According to r2SCAN+rVV10 with PBEsol's Born charges and ε∞, rutile TiO₂ with 2 Ti replaced by La and 1 oxygen vacancy in a supercell of 12 formula units (lowest-energy configuration found, relaxed to zero stress, space group P1, ideal rutile axes with a ≤ b, single domain at 0 K and constant strain) (remark: this method missed its lab check; the rutile cell is probably only metastable; the rutile cell is partly reconstructed; the rutile cell can't hold a distortion that may lower it; the cell is polar, so this may be a frozen ferroelectric's response; undoped rutile TiO2 comes out much too soft) has a static relative permittivity εr (lowest principal value) of 39.0, an intermediate principal static relative permittivity of 40.8 and a max. principal static k-value of 70.3.
According to HSE06-D3(BJ)//r2SCAN+rVV10, the reaction O-[C6H15Si]* + MoO2Cl2 → O-MoOCl2(O[C6H15Si])* at a full inhibitor layer of butyl(dimethylamino)dimethylsilane (bound by SiMe2(nBu)(NMe2) + H* → SiC6H15* + C2H7N; 2.1 per nm²) on OH-terminated amorphous SiO₂ (4.1 OH nm⁻²) (cell footprint 1.45 nm²) (remark: not checked against measurements; one patch of a glass that a learned potential made; the slab has a lower form) has an energy of the transition state with respect to the separated reactants of 1.37 eV, an activation barrier from the adsorbed state of 2.06 eV and a ΔE, separated reactants → adsorbed products of -0.53 eV.
According to r2SCAN+rVV10, initially bare Ag(100), after adsorbing 18.1 Cl per nm² (1.33 nm² cell) (remark: a rebuilt layer, which a real surface needn't reach; from a provisional projection) has a pre-modification mean ICOHP of the Ag-Ag back bonds that survive, at surface Ag that becomes bonded to 2 added Cl of -0.61 eV and a mean ICOHP of the intact Ag–Ag back bonds after modification, for surface Ag bonded to 2 added Cl of -0.59 eV.
At the ωB97M-V/C-PCM//B3LYP-D4 with no outer waters level, the displacement of H₂O from [Co(H₂O)₆]³⁺ by C₆H₅N₃ to form [Co(C₆H₅N₃)(H₂O)₅]³⁺ in aqueous solution (ligand, in any protonation state: benzotriazole) (remark: the same calculation in ωB97M-V/SMD missed its lab check) shows a log stability constant (log₁₀ K) at 25 °C of 9.7.
According to CCSD(T)//ωB97X-D3(BJ), electron-impact ion-pair formation from gas-phase HCOF giving HCO⁺ and F⁻ (remark: not checked against measurements) has an Eth (thermochemical, 0 K) of 9.89 eV.
At the r2SCAN+rVV10 level, the reaction O-[C6H11]* + Ru(EtCp)2 → O-Ru(EtCp)* + [C6H11]EtCp (Ru(EtCp)2 = bis(ethylcyclopentadienyl)ruthenium) at a full inhibitor layer of 3-hexyne (bound by hexyne + H* → C6H11*; 2.7 per nm²), less one molecule per cell, on amorphous TiO2 with 4.1 OH per nm² (1.46 nm² cell) (remark: an unconfirmed saddle; one patch of a glass that a learned potential made) shows a Bader charge of the reacting O atom at the transition state of -1.00 e and a Bader charge of the reacting Ru atom at the transition state of 0.91 e.
According to r2SCAN+rVV10, a single Ni adatom on bare NiSi(010), in the setting Pnma, whose b is the shortest axis (remark: this method missed its lab check on metal adatoms; the thin slab distorts; the surface is metastable, as it has a lower form) has an Ead, free-atom reference (negative for exothermic adsorption) of -5.393 eV.
At the DFT (r2SCAN) level, GaN (P6₃mc) (B4 phase, fixed isotropic pressure 4 GPa, tensile axis [0001], all other stresses relaxed, hydrostatic state as the reference for stress and strain) shows a transverse strain ε_[21̄1̄0] under an applied tensile strain of 15% of -1.5 %, a transverse strain ε_[21̄1̄0] under an applied tensile strain of 16.2% of -1.4 % and a transverse strain ε_[21̄1̄0] under an applied tensile strain of 17.5% of -1.3 %.
According to PBEsol on rescaled r2SCAN geometries, (111) cleavage with H occupying interstitial sites on the fracture plane in Si (Fd3̄m) (H coverage 1.95 atoms nm⁻² or 1 per 4 primitive 1×1 cells, no net cell charge, cleavage through a 2.36 Å interlayer gap) (remark: not checked against measurements; may be of another magnetic state) has a W_sep(with H) − W_sep(pure) per H atom for rigid cleavage of -2.23 eV, a critical stress σc for rigid cleavage, estimated at the r²SCAN peak-stress opening of 17.6 GPa and a relative shift of the maximum traction from the pure-crystal value, estimated at the opening of maximum traction in r2SCAN of -17.7 %.
According to hybrid DFT (HSE06), an O vacancy in amorphous In-Ga oxide (In:Ga = 2:1) (180-atom sample no. 2, Fermi level at the conduction band minimum, against ½O2) (remark: a learned potential made the glass; not checked against measurements) has a min. E_f over sites (charge state +2) of 1.66 eV and a min. E_f over sites (charge state 0) of 2.66 eV.
At the r2SCAN+rVV10//rev-vdW-DF2 level, the reaction W(CH)* → W* + CH* on W(110) (remark: this method puts whole depositions too far uphill) shows a ΔrE for separately adsorbed species of -0.45 eV.
At the ωB97X-D3(BJ) level, gaseous Nb(NEt2)2⁺ (triplet, rearranged, cation of: bis(diethylamido)niobium) shows a d_min(Nb–N) of 1.903 angstrom.
According to RPA@r2SCAN on r2SCAN+rVV10 geometries, polar Pca2₁ orthorhombic HfO₂ ((001)-oriented layer strained biaxially by -1%, whole-crystal polarization flip where former spacer layers turn polar and former polar layers turn into spacers) (remark: not checked against measurements) has an activation barrier for ferroelectric switching of 86.6 meV per formula unit.
According to r2SCAN with semicore states, an In atom (bonded to 6 O at 2.05 to 2.33 Å) in In-Ga-Zn oxide (amorphous, 4:2:3 metal atomic ratio) (no defects, quench #2) (remark: such values missed their lab check, which had only other elements; a learned potential made the glass) has a ¹¹⁵In NQCC (C_Q) of -248 MHz.
At the DFT-PBEsol level, polar o-Hf₀.₅Zr₀.₅O₂ with 6.25% of the cations replaced by Gd and 1.56% of the O sites left vacant as compensation (film orientation (001), biaxial strain -1%, one Hf₁₅Zr₁₅Gd₂O₆₃ SQS, switching path: uniform, via Pbcm, oxygen through the cation planes) (remark: not checked against measurements) shows an activation barrier for ferroelectric switching of 143.8 meV per formula unit, an energy of the polarization-reversed state with respect to the starting state, for a fixed dopant arrangement of 3.1 meV per formula unit and a c-axis spontaneous polarization, half the polarization change on switching of 65.9 μC cm⁻².
According to r2SCAN on r2SCAN+rVV10 geometries, an O atom (bonded to N) of intact adsorbed N2O on bare a-InGaZnO₄ surface (θ = 0.86 nm⁻²) (remark: one small patch, and a learned potential made the glass) has a net Bader charge of the oxygen atom in the ground state of -0.27 e.